a 6-atom Mo cluster on bare α-MoO3(010), lowest form found, unreacted with the surface by rev-vdW-DF2 (remark: the same calculation in r2SCAN+rVV10 missed its lab check; an atom lies within the surface; a larger cell may hold a lower, longer shape; a cluster reacted with the surface in this method; the flat form isn't level) → binding energy per atom against isolated adatoms (positive if bound) 0.23 eV, energy to detach one atom as an isolated adatom -0.37 eV, energy per atom relative to the bulk metal 1.10 eV, binding energy per atom against free atoms (positive if bound) 5.66 eV, energy to split into adsorbed clusters of 4 and 2 atoms -1.28 eV, energy to split into adsorbed clusters of 3 and 3 atoms -0.93 eV
Co4 cluster adsorbed on clean TiN(100), lowest-energy isomer identified, without surface reaction by RPBE (remark: the same calculation in r2SCAN+rVV10 missed its lab check) → binding energy per atom against isolated adatoms (positive if bound) 0.98 eV, energy to detach one atom as an isolated adatom 1.59 eV, energy per atom relative to the bulk metal 1.51 eV, binding energy per atom against free atoms (positive if bound) 2.84 eV, energy to split into adsorbed clusters of 2 and 2 atoms 1.38 eV
Bi3 cluster on Cu(100), lowest-energy isomer identified, without surface reaction by PBEsol (remark: the same calculation in r2SCAN+rVV10 missed its lab check) → binding energy per atom against isolated adatoms (positive if bound) 0.10 eV, energy to detach one atom as an isolated adatom 0.06 eV, binding energy per atom against free atoms (positive if bound) 3.76 eV
Ti2 cluster on Ir(111), lowest-energy isomer identified, without surface reaction by PBEsol (remark: the same calculation in r2SCAN+rVV10 missed its lab check) → binding energy per atom against isolated adatoms (positive if bound) -0.22 eV, energy to detach one atom as an isolated adatom -0.43 eV, energy per atom relative to the bulk metal -1.14 eV, binding energy per atom against free atoms (positive if bound) 6.97 eV